Calculated properties

H at an interstitial site near the interface between (001)-oriented silicon and its SiO2 overlayer in model 3, z = 1.3 Å into a-SiO2 (z = 0 at interface 1), nearest bonded atoms 1 Si at q = +1 and 1 Si at q = -1 / HSE06 hybrid DFT (remark: one site in one model; shallow levels aren't counted) / equilibrium charge state for any Fermi level position in the Si gap: 1 e